MnTaS₄ (space group C2/m)
functional: r2SCAN+rVV10
magnetization: 0.38 T
spin polarization P at the Fermi energy: 49 %

KPuSnS₃ (space group P2₁/m)
functional: r2SCAN+rVV10
magnetization: 0.33 T